Calculations on TiMnAu6 in C2/m with HSE06 yield a net spin moment of 0.70 μB/atom.
Calculations on HfPd$_{9}$Ga$_{2}$ in P4/mmm with HSE06 yield a volume of 15.1 A^3/atom.
With PBEsol, we obtain for Zr$_{2}$CoPdSi$_{2}$ in C2/m a volume of 15.3 A^3/atom.
With PET-OMat-S (machine-learned potential), we obtain for CoPtGeSi in Pmc2$_{1}$ (remark: without LO-TO splitting) a highest Γ-point phonon frequency of 362 1/cm.
With LDA, we obtain for NiSbSn in R$\bar{3}$m a DOS within ~0.2 eV of E$_{F}$ of 0.493 states/eV per atom.
Calculations on Ru (+1.6% biaxial strain in the (0001) plane, other dimensions held) with PBEsol (remark: without LO-TO splitting) yield a highest Γ-point phonon frequency of 254 1/cm.
With LDA, we obtain for Cd$_{4}$ZnS$_{5}$ in I$\bar{4}$m2 (-0.8% biaxial strain in the (001) plane) a volume of 22.7 A^3/atom.
With mBJ, we obtain for CSe$_{2}$ in P4$_{2}$/mnm (at 2 GPa) an electron effective mass m* of 0.79 m0.
With HISS, we obtain for Sn$_{5}$C$_{4}$O in R$\bar{3}$m a volume of 13.5 A^3/atom.
With r2SCANh, we obtain for In$_{5}$AlSb$_{6}$ in Pm a calculated smallest valence-to-conduction band gap at the same k-point of 0.729 eV.
Calculations on BaMg$_{2}$LaFe in Imma (C2/m order) with SCAN+rVV10 (remark: doubtful: it includes the strain energy of another functional's geometry) yield a total energy with respect to the P4/mmm-ordered phase of 46.63 meV per atom.
With HSE06, we obtain for LaInO$_{3}$ in Pnma (on the lattice of LaMnO3) a calculated smallest valence-to-conduction band gap at the same k-point of 5.620 eV.
With Stillinger-Weber (force field), we obtain for ZnTe a bulk elastic modulus of 51 GPa. When ZnTe (F-43m) is measured, the bulk modulus is 51 GPa (cubic ZnS type, mean cation polyhedral modulus, equals crystal's by symmetry).
With HSE06+D3(BJ), we obtain for 1T-NbSe$_{2}$ in P$\bar{3}$m1 (-1.2% uniaxial strain along [1-100]) a DOS within ~0.2 eV of E$_{F}$ of 0.487 states/eV per atom and a mean Fermi velocity ⟨v$_{F}$⟩ of 5.552 10⁵ m/s.
Calculations on Mn$_{2}$B in Fddd with MN15-L yield a DOS within ~0.4 eV of E$_{F}$ of 0.881 states/eV per atom.
Calculations on HfVCSi in R3m with SevenNet-l3i5 (machine-learned potential) yield a Voigt–Reuss–Hill shear modulus of 74.28 GPa, an aggregate Young's modulus Y (VRH) of 198.2 GPa, a C11 of 291.9 GPa, a C12 of 144.3 GPa, a C13 of 152.5 GPa and a C33 of 312.8 GPa.
With TM, we obtain for Ba$_{2}$SrFe$_{3}$O$_{9}$ in P$\bar{3}$m1 (+2.25% shear strain between [11-20] and [1-100]) (remark: doubtful: the cells may differ in a second way, such as a distortion that only some of them made, so their differences needn't come from the stated change) a DOS within ~0.4 eV of E$_{F}$ of 0.247 states/eV per atom, a DOS spin polarization near E$_{F}$ of -26.95 % and a highest spin moment of any atom of 3.003 Bohr magnetons.
With HSE06+D3, we obtain for IrSi$_{4}$O$_{10}$ in P4/ncc (remark: doubtful: two programs disagree under rVV10) a highest spin moment of any atom of 1.936 Bohr magnetons.
Calculations on ordered K0.5Rb2.5AuBr2 in C2/m, no. 12 with PBEsol yield an elastic-constant Debye temperature T$_{D}$ of 121.2 K.
Calculations on Ga$_{8}$Te$_{5}$Se$_{3}$ in Pm (Pm order with 36% unlike pairs) with B3PW91 yield a calculated smallest valence-to-conduction band gap at the same k-point of 1.529 eV.
With HSE06, we obtain for Li$_{4}$IrO$_{4}$ in I4/m (remark: not the ground state) a C44 of 32.06 GPa, a highest spin moment of any atom of 1.540 Bohr magnetons, a Poisson's ratio from the Hill-averaged bulk and shear moduli of 0.300, a longitudinal wave speed c$_{L}$ in a polycrystal of 4.700 km s⁻¹, an aggregate shear-wave velocity V$_{S}$ of 2.510 km s⁻¹ and an elastic-constant Debye temperature T$_{D}$ of 381.4 K.
With MS-B86bl, we obtain for Zn$_{2}$CrAl$_{3}$O$_{8}$ in R$\bar{3}$m (remark: doubtful) an orientationally averaged effective hole mass (harmonic average) of 4.721 m0.
Calculations on Ta$_{2}$Si in I4/mcm (+0.8% uniaxial strain along [100]) with r2SCAN+SOC yield a DOS within ~0.2 eV of E$_{F}$ of 0.402 states/eV per atom.
Calculations on TaFe$_{6}$Al in P4/mmm with WC yield a DOS within ~0.2 eV of E$_{F}$ of 0.851 states/eV per atom, a DOS spin polarization near E$_{F}$ of -39.21 % and a highest spin moment of any atom of 2.029 Bohr magnetons.
With PBEsol+U, we obtain for DyPtPb in F-43m (remark: not the ground state; doubtful: the cells may be in different spin or electronic states, so their differences needn't come from the stated change) a DOS within ~0.2 eV of E$_{F}$ of 2.864 states/eV per atom, a mean Fermi velocity ⟨v$_{F}$⟩ of 1.300 10⁵ m/s, a DOS spin polarization near E$_{F}$ of -61.98 % and a highest spin moment of any atom of 4.481 Bohr magnetons.
Calculations on WCr$_{2}$PtC in P4/mmm (+1% biaxial strain in the (001) plane, other dimensions held) with PBEsol+DMFT yield a largest screened d-shell local moment in the paramagnetic phase of 0.932 Bohr magnetons, a maximum instantaneous local moment of a d shell of 2.231 Bohr magnetons and a quasiparticle mass enhancement 1/Z of 1.789.
Calculations on InAl$_{3}$PAs$_{3}$ in Pmm2 with MACE-MPA-0 (machine-learned potential) yield a bulk elastic modulus of 76 GPa.
Calculations on In$_{2}$Al$_{3}$PAs$_{4}$ in Imm2 (+3% biaxial strain in the (001) plane) with PBEsol yield a unit-cell parameter a of 4.218 Å, a b lattice parameter of 4.229 Å, a c-axis length of 27.97 Å, a crystallographic density D$_{x}$ of 4.268 g cm⁻³, an average nearest-neighbor distance of 2.500 Å and a shortest Al–X distance (X in the first shell) of 2.432 Å.
With PBEsol+SOC, we obtain for MnFe$_{2}$PtNi$_{2}$ in P4mm (+2% biaxial strain in the (001) plane) (remark: doubtful) a DOS within ~0.4 eV of E$_{F}$ of 0.981 states/eV per atom, a highest spin moment of any atom of 3.307 Bohr magnetons and a magnitude of the largest atomic orbital magnetic moment of 0.065 Bohr magnetons.
With PBEsol, we obtain for Ti3Ge in Pm-3n (remark: without LO-TO splitting) a highest Γ-point phonon frequency of 337 1/cm.
With rSCAN, we obtain for Ba$_{2}$SnGeO$_{6}$ in P4/mmm (+2.4% biaxial strain in the (001) plane) a strain energy of 13.69 meV per atom and an average in-plane normal stress (+ tensile, − compressive) of 6.958 GPa.
With SevenNet-0 (machine-learned potential), we obtain for Hf$_{5}$C$_{4}$S in R$\bar{3}$m a frequency of the lowest Γ-point optical mode (negative values denote imaginary frequencies) of 56.68 1/cm.